TaNbW3 [I4mm] | HSE | calculated energy band gap 0.0 eV